First-principles data

Formula & Space group & observed & Method & Remark & Result \\
\hline
YFeSbO6 & C2, #5 & - & r2SCAN meta-GGA & without scattering by spins & κph,a (300 K, r2SCAN BTE) 8.66 W/m·K; κL along b at 300 K (r2SCAN, phonon BTE) 8.19 W/m·K; r2SCAN BTE lattice thermal conductivity along c at 300 K 6.82 W/m·K; direction-averaged phonon thermal conductivity of the isotopically pure crystal at 300 K from the Boltzmann transport equation with r2SCAN 7.92 W/m·K; lattice contribution to the thermal conductivity at 300 K, maximized over direction (Boltzmann equation, r2SCAN functional) 8.78 W/m·K \\
SrMgGa4 & P6/mmm, #191 & - & r2SCAN meta-GGA & - & heat of formation -0.4 eV/atom \\
CrVO4-type indium vanadate & - & InVO4 (phase not stated): density = 4.61 g/cm³ (crystalline phase) & r2SCAN meta-GGA & - & mass density 4.69 g/cm³; decomposition energy (negative if stable) -44 meV per atom; crystal binding energy relative to isolated atoms 5.35 eV/atom \\
InAlN2 & P3m1 & Al0.5In0.5N (alloy, wurtzite, P63mc): optical gap = 2.56 eV (film, sputtered on sapphire, degenerate n-type 10^20-10^21 cm-3, Burstein-Moss shifted) & HSE06 hybrid DFT & - & calculated E_gap 2.2 eV \\